Simulation summary

CaAuZn2Sn in No. 42 by DFT-PBEsol => volume 20.8 Å³/atom